{"compound": "Ra₂CaPtO₆", "space_group": "Fm3̄m, cubic", "method": "DFT-r2SCAN", "first-neighbor distance r(Pt–O) [angstrom]": 1.95, "first-neighbor distance r(Ca–O) [angstrom]": 2.28, "first-neighbor distance r(Ra–O) [angstrom]": 3.00}
{"compound": "Ti₆Ir₅Cu", "space_group": "Cmmm, orthorhombic", "method": "DFT-r2SCAN", "first-neighbor distance r(Ti–Ir) [angstrom]": 2.64, "first-neighbor distance r(Ti–Cu) [angstrom]": 2.67}
{"compound": "Ba₃Ga₃Ge₂", "space_group": "Cmcm, orthorhombic", "method": "DFT-r2SCAN", "minimum Ga–Ga interatomic distance [angstrom]": 2.43, "first-neighbor distance r(Ga–Ge) [angstrom]": 2.57, "first-neighbor distance r(Ba–Ge) [angstrom]": 3.39}
{"compound": "HfNbCr", "space_group": "Imma, orthorhombic", "method": "DFT-r2SCAN", "minimum Cr–Cr interatomic distance [angstrom]": 2.65, "first-neighbor distance r(Nb–Cr) [angstrom]": 2.66, "first-neighbor distance r(Hf–Cr) [angstrom]": 3.09}
{"compound": "(H₃O)Na₃(UO₂)₂(SeO₃)₄·H₂O", "space_group": "P1̄, triclinic", "method": "r2SCAN+rVV10", "first-neighbor distance r(H–O) [angstrom]": 0.97, "first-neighbor distance r(Se–O) [angstrom]": 1.65, "first-neighbor distance r(U–O) [angstrom]": 1.79, "first-neighbor distance r(Na–O) [angstrom]": 2.34}
{"compound": "BaInSiH", "space_group": "P3m1, trigonal", "method": "DFT-r2SCAN", "first-neighbor distance r(In–H) [angstrom]": 1.96, "first-neighbor distance r(Ba–H) [angstrom]": 2.65, "first-neighbor distance r(In–Si) [angstrom]": 2.65}
{"compound": "C14H11BrN2O4", "space_group": "P-1", "method": "r2SCAN+rVV10", "first-neighbor distance r(H–N) [angstrom]": 1.01, "first-neighbor distance r(C–H) [angstrom]": 1.08, "first-neighbor distance r(O–N) [angstrom]": 1.22, "first-neighbor distance r(C–O) [angstrom]": 1.23, "minimum C–C interatomic distance [angstrom]": 1.39, "first-neighbor distance r(C–Br) [angstrom]": 1.89}
{"compound": "Rb₄Cu₃Br₁₀", "space_group": "I4/mmm, tetragonal", "method": "r2SCAN+U+rVV10", "first-neighbor distance r(Cu–Br) [angstrom]": 2.54, "first-neighbor distance r(Rb–Br) [angstrom]": 3.40}
{"compound": "C₆H₁₁N₃O₃", "space_group": "P2₁, monoclinic", "method": "r2SCAN+rVV10", "first-neighbor distance r(H–N) [angstrom]": 1.02, "first-neighbor distance r(C–H) [angstrom]": 1.09, "first-neighbor distance r(C–O) [angstrom]": 1.23, "first-neighbor distance r(C–N) [angstrom]": 1.33}
{"compound": "MgAsSe₃", "space_group": "R3̄, rhombohedral", "method": "r2SCAN+rVV10", "first-neighbor distance r(As–Se) [angstrom]": 2.31, "first-neighbor distance r(Mg–Se) [angstrom]": 2.76}
{"compound": "CaAu₂Ga₂", "space_group": "P4/nmm, tetragonal", "method": "DFT-r2SCAN", "first-neighbor distance r(Au–Ga) [angstrom]": 2.51, "first-neighbor distance r(Ca–Au) [angstrom]": 3.32}
{"compound": "TiTa3Nb6", "space_group": "P21/m", "method": "DFT-r2SCAN", "minimum Nb–Nb interatomic distance [angstrom]": 2.80, "first-neighbor distance r(Ta–Nb) [angstrom]": 2.81, "first-neighbor distance r(Ti–Nb) [angstrom]": 2.83}
{"compound": "MgPt₂Cu", "space_group": "P4/mmm, tetragonal", "method": "DFT-r2SCAN", "first-neighbor distance r(Mg–Pt) [angstrom]": 2.70, "first-neighbor distance r(Pt–Cu) [angstrom]": 2.70}
{"compound": "YP₇", "space_group": "P2₁/c, monoclinic", "method": "DFT-r2SCAN", "minimum P–P interatomic distance [angstrom]": 2.16, "first-neighbor distance r(Y–P) [angstrom]": 2.95}
{"compound": "Ca2LaGaO", "space_group": "P4/mmm", "method": "DFT-r2SCAN", "first-neighbor distance r(Ca–O) [angstrom]": 2.39, "first-neighbor distance r(La–O) [angstrom]": 2.52, "first-neighbor distance r(La–Ga) [angstrom]": 3.38}
{"compound": "Zr₃NbZn₂", "space_group": "Cmmm, orthorhombic", "method": "DFT-r2SCAN", "first-neighbor distance r(Zr–Nb) [angstrom]": 2.91, "first-neighbor distance r(Zr–Zn) [angstrom]": 2.91}